Calculated properties

According to HSE06 ΔSCF on r2SCAN geometries, a cadmium substitutional on indium next to a selenium substitutional on phosphorus in indium phosphide (InP) (charge 0, atom: Se with 3 In at 2.68 Å and 1 Cd at 2.77 Å, part of the defect) (remark: such values missed their lab check, which had only other elements; one k-point can split like atoms by about 0.3 eV) has a core-level Se 3d binding-energy shift (relative to Se on P's site at charge +1) of -0.44 eV.

At the PBEsol ΔSCF on HSE06+D3(BJ) geometries level, a Se atom (bonded to 3 W at 2.52 to 2.53 Å; 3.0 Å from the defect's centre; 1.5 Å into the monolayer WSe2 from the interface) at an O dangling bond (backed by one Hf) (charge -1; 1.0 Å into the amorphous HfO2 from the interface) in a stack of amorphous HfO₂ on single-layer WSe₂ (remark: atoms' shifts narrowly missed their lab check; one small model of the interface) shows a core-level Se 3d binding-energy shift (relative to the same atom without the defect) of -0.16 eV, an initial-state part of the Se 3d shift (relative to the same atom without the defect) of -0.15 eV and a final-state (screening) part of the Se 3d shift (relative to the same atom without the defect) of -0.01 eV.

At the HSE06 ΔSCF on r2SCAN geometries level, a vacant tungsten site next to a hydrogen interstitial in 2H-tungsten diselenide (2H polytype, at the measured lattice, charge +1, atom: Se with 1 H at 1.49 Å and 2 W at 2.56 Å, 1.5 Å from the defect) (remark: such values missed their lab check, which had only other elements; the ground state's spin is unsure) shows a core-level Se 3d binding-energy shift (relative to the perfect crystal) of 0.96 eV.